Simulation summary

According to PBEsol (partly with r2SCAN force constants) + T-matrix and Boltzmann transport, an iron interstitial (Fe(i)) in 3C-silicon carbide (defects of charge +2, ignoring scattering from mobile carriers) (remark: the same calculation in r2SCAN missed its lab check on dopants that give free carriers; the defect's scattering is probably a little low; may not be converged in the phonon mesh) has a defect density threshold for 10% suppression of κph at T = 300 K of 6.9e+18 per cm³ and a defect density threshold for 50% suppression of κph at T = 300 K of 9.6e+19 per cm³.